Calculated properties

We ran r2SCAN-L on Sn2PtS4Se2 in Cm (remark: doubtful) and found that its hole eff. mass (directional harmonic avg.) is 0.649 m_e.
We ran r²SCAN on a neutral Ru vacancy (next to 6 Ru, 2 Sb and 6 Ti) in Ti5Ru6Sb in Immm (24-atom cell) and found that its mean outward relaxation of the nearest neighbours around the defect is -0.029 Å and its largest displacement of a host atom is 0.124 Å.